Computed values

W$_2$Si in I4/mcm, #140 was studied in r2SCAN, where its lowest q = 0 optical phonon frequency ν$_{opt}$ (minus sign if imaginary) equals 112.6 cm^-1. Within r2SCAN, LaScNi$_2$Sn$_2$ in P$\bar{3}$m1, #164 is found to have a lowest q = 0 optical phonon frequency ν$_{opt}$ (minus sign if imaginary) of 90.14 cm^-1. CaIr2SiGe in I4mm was studied in HSE06, where its lowest q = 0 optical phonon frequency ν$_{opt}$ (minus sign if imaginary) equals 127.4 cm^-1. Within HSE12s, Rh$_2$ZnGe in P4/mmm, #123 is found to have a lowest q = 0 optical phonon frequency ν$_{opt}$ (minus sign if imaginary) of 91.15 cm^-1. Ag$_2$CdGeSe$_2$Te$_2$ in C2, #5 (+1% [010] uniaxial strain) was studied in PET-MAD-S 1.6 (machine-learned potential), where its lowest q = 0 optical phonon frequency ν$_{opt}$ (minus sign if imaginary) equals 30.32 cm^-1. Ca$_3$Pt$_2$Au in P4/mmm, #123 was studied in MACE-MPA-0 (machine-learned potential), where its lowest q = 0 optical phonon frequency ν$_{opt}$ (minus sign if imaginary) equals 49.13 cm^-1. Within PET-OMAD-S (machine-learned potential), ScKTe$_2$ in P$\bar{4}$2$_1$m, #113 is found to have a lowest q = 0 optical phonon frequency ν$_{opt}$ (minus sign if imaginary) of -84.77 cm^-1. NaCd$_2$AlS$_4$ in I$\bar{4}$2m, #121 was studied in MACE-MPA-0 (machine-learned potential), where its lowest q = 0 optical phonon frequency ν$_{opt}$ (minus sign if imaginary) equals 52.93 cm^-1. Sn3Ge8Pb in P3m1 (-2.25% biaxial strain in the (11-20) plane) was studied in r2SCAN, where its lowest q = 0 optical phonon frequency ν$_{opt}$ (minus sign if imaginary) equals 24.83 cm^-1. Within HSE06, weberite strontium pyroantimonate is found to have a lowest q = 0 optical phonon frequency ν$_{opt}$ (minus sign if imaginary) of 57.14 cm^-1. Within PBEsol, PdNiF$_6$ in R$\bar{3}$, #148 (shear strain of +1.5% between the [0001] and [11$\bar{2}$0] directions) is found to have a lowest q = 0 optical phonon frequency ν$_{opt}$ (minus sign if imaginary) of 151.1 cm^-1. YAlO2S in P4mm was studied in r2SCAN, where its lowest q = 0 optical phonon frequency ν$_{opt}$ (minus sign if imaginary) equals 208.4 cm^-1, its directionally averaged lattice thermal conductivity κ$_L$ at room temperature equals 24.88 W/mK, its κ$_L$ (⊥ c, 300 K) equals 27.55 W/mK, its phonon thermal conductivity along the c-axis at room temperature equals 19.56 W/mK and its directionally averaged lattice thermal conductivity at room temperature without isotope scattering equals 25.05 W/mK. Within PBEsol, Cr$_2$Mn in Cmcm, #63 (-1.6% biaxial strain parallel to (010)) is found to have a lowest q = 0 optical phonon frequency ν$_{opt}$ (minus sign if imaginary) of 139.2 cm^-1. Ta$_4$Nb$_4$MnFe in Cmmm, #65 (+1.6% [010] uniaxial strain) was studied in r2SCAN, where its lowest q = 0 optical phonon frequency ν$_{opt}$ (minus sign if imaginary) equals 78.97 cm^-1. Within PBEsol, Ta$_5$W in P$\bar{3}$m1, #164 (at 16 GPa) is found to have a lowest q = 0 optical phonon frequency ν$_{opt}$ (minus sign if imaginary) of 113.9 cm^-1. InBiTa2O8 in P-1 (-1.6% biaxial strain in the (001) plane) was studied in HSE06, where its lowest q = 0 optical phonon frequency ν$_{opt}$ (minus sign if imaginary) equals 54.92 cm^-1. K$_2$ZnGeCl$_6$ in R3, #146 (+3% (10$\bar{1}$0) biaxial strain, out-of-plane dimension fixed) was studied in PET-OMAD-S (machine-learned potential), where its lowest q = 0 optical phonon frequency ν$_{opt}$ (minus sign if imaginary) equals 28.44 cm^-1. Within PET-OMAD-S (machine-learned potential), Cr$_4$Ru in I4/m, #87 (+2% (001) biaxial strain, out-of-plane dimension fixed) is found to have a lowest q = 0 optical phonon frequency ν$_{opt}$ (minus sign if imaginary) of 138.3 cm^-1. HfGe$_3$O$_8$ in C2/m, #12 was studied in r2SCAN, where its lowest q = 0 optical phonon frequency ν$_{opt}$ (minus sign if imaginary) equals 79.24 cm^-1, its directionally averaged lattice thermal conductivity κ$_L$ at room temperature equals 12.16 W/mK and its directionally averaged lattice thermal conductivity at room temperature without isotope scattering equals 12.37 W/mK. Within r2SCAN, KIF$_2$ in P6$_3$/mmc, #194 is found to have a lowest q = 0 optical phonon frequency ν$_{opt}$ (minus sign if imaginary) of -33.46 cm^-1. hexagonal zirconium monoxide was studied in PET-OMat-S (machine-learned potential), where its lowest q = 0 optical phonon frequency ν$_{opt}$ (minus sign if imaginary) equals 191.7 cm^-1. Nb3W2Mo in P2/m was studied in PET-OMat-S (machine-learned potential), where its lowest q = 0 optical phonon frequency ν$_{opt}$ (minus sign if imaginary) equals 101.0 cm^-1. InZnGaAl$_2$ in I4mm, #107 was studied in PBEsol, where its lowest q = 0 optical phonon frequency ν$_{opt}$ (minus sign if imaginary) equals 72.69 cm^-1, its basal-plane ρ$_e$-ph at room temperature equals 11.75 μΩ-cm, its 300 K lattice-scattering resistivity along c equals 19.53 μΩ-cm, its λ$_e$-ph equals 0.680 and its conduction-electron mean free path at room temperature equals 8.025 nm. Within r2SCAN, MgRuGa in Pmmm, #47 (+2.4% (100) biaxial strain, out-of-plane dimension fixed) is found to have a lowest q = 0 optical phonon frequency ν$_{opt}$ (minus sign if imaginary) of 139.4 cm^-1.